- NbRuIr2 (No. 123): TM volume 14.6 Å³/atom
- HfFeIrIn (No. 216), (110) in-plane biaxial strain of +1.2%: r2SCAN computed band gap 0.00 eV
- In3Ga4P4As3 (No. 160): B3LYP computed smallest direct gap 1.154 eV
- Ca6AgAuAl4 (I4/mmm): PET-OMat-S (machine-learned potential) volume 25.4 Å³/atom
- RbKZnSn (No. 11), (001) in-plane biaxial strain of +2.4%: CHGNet 0.3.0+D3(BJ) (machine-learned potential) (remark: doubtful: it relaxed to a cell whose proportions differ from the given one's by over 8%) volume 35.5 Å³/atom
- Ti2WCu (No. 225): r2SCAN resistivity at 300 K 17.0 μΩ cm
- Ti5Ta (No. 189): PET-OMAD-S (machine-learned potential) (remark: doubtful: the cell is unstable against strain in DFT) bulk modulus 123 GPa
- VRu2 (No. 71), keeping the VNi2 lattice: r2SCAN density of states within about 0.2 eV of the Fermi level 1.034 states/eV per atom, mean Fermi velocity 4.490 10⁵ m/s
- Nb2V3Al (No. 166): r2SCAN+SOC density of states within about 0.2 eV of the Fermi level 0.998 states/eV per atom
- Ti3VCN3 (No. 160): HSE06 density of states within about 0.2 eV of the Fermi level 0.298 states/eV per atom
- ordered GaAs0.25Sb0.75 (No. 156): PBEsol (remark: without LO-TO splitting) highest zone-center phonon 246 cm-1
- Cs2SrMgBr6 (No. 225): CAM-B3LYP computed smallest direct gap 8.061 eV
- CaGeP2 (No. 122): r2SCAN volume 23.0 Å³/atom
- In3B4P4As3 (No. 160): r2SCAN formation energy 0.07 eV/atom
- CaPb2Br5Cl (No. 8): HSE06 computed smallest direct gap 4.359 eV
- In2Ga2PNAs2 (No. 6): r2SCAN highest zone-centre vibration of the computed cell 533.5 cm⁻¹, energy of mixing from InGaNAs and InGaPAs in the Pmn21 structure 27.93 meV/atom